When hexagonal Na2NF (P-6m2) (under 5 GPa pressure) is calculated with PET-OMat-S (machine-learned potential), the volume per atom is 13.3 Å³ per atom. When hexagonal Ta2NbC3 (P-62m) is calculated with PET-OMat-S (machine-learned potential), the bulk modulus B0 is 262 GPa. When monoclinic lead diselenite (P21/c) (-1.5% [010] uniaxial strain, lateral dimensions fixed) is calculated with HSE06@PBE, the calculated Eg is 4.45 eV. When trigonal HfTaS3Se (P3m1) is calculated with LDA (remark: doubtful: it includes the strain energy of another functional's geometry), the enthalpy of formation is -1.34 eV atom⁻¹. We ran PBEsol on CuAgAl2Se4 (I-4) (+1% biaxial strain in the (001) plane) and found that its volume per atom is 22.9 Å³ per atom. When tetragonal Hf2Li (I4/mmm) is calculated with MACE-MPA-0 (machine-learned potential) (remark: doubtful: it relaxed to a cell whose proportions differ from the given one's by over 8%), the enthalpy of formation is 0.14 eV atom⁻¹. We ran vdW-DF-C09 on rhombohedral BaSc2TiO6 (R32) (remark: doubtful: it includes the strain energy of another functional's geometry) and found that its enthalpy of formation is -3.48 eV atom⁻¹. We ran MACE-MPA-0 (machine-learned potential) on CoNiGeSi (Pm) and found that its volume per atom is 12.7 Å³ per atom. When hexagonal titanium(IV) oxide (P6222) is calculated with SCAN, the me* is 1.23 m_0. As measured, TiO2 (anatase, I41/amd) has an electron mass of 1 m_e (single crystal). When GaAlP2 (P3m1) is calculated with LDA (remark: doubtful), the me* is 0.18 m_0. We ran r²SCAN on tetragonal V3C2F (P-4m2) (remark: doubtful: it includes the strain energy of another functional's geometry) and found that its enthalpy of formation is -0.73 eV atom⁻¹. When orthorhombic BaSrHfPbO6 (Pmmm) (cell parameters taken from BaSrHfTiO6) is calculated with r²SCAN, the calculated Eg^dir is 3.665 eV.